Computed values

Calculations on Ag substituting for Zn (site 1 of 2) in Mg3Cd2Zn2O7 in Cm (1 in 6) with DFT (r2SCAN) yield a unit-cell edge length a of 10.97 Å, a b of 3.329 Å, a c-axis length of 10.11 Å, an average distance from the impurity site to the 4 nearest atoms of 2.202 Å and a relative variation of the volume per atom of 1.404 %.
With DFT-PBEsol, we obtain for the (100) PuOF surface in P4/nmm (7.8 Å slab) (remark: doubtful) a work function φ of 2.50 eV.
With DFT (r2SCAN), we obtain for Ge-site vanadium in quartz-type GeO₂ (substituted fraction x = 1/9) a total magnetization of the cell of 1 μB and a largest local magnetic moment (spin contribution) of 0.791 μB.
With PET-OMat-S (machine-learned potential), we obtain for ordered PbS₀.₅Se₀.₂₅Te₀.₂₅ in C2/m an atomic volume of 29.8 Å³/atom.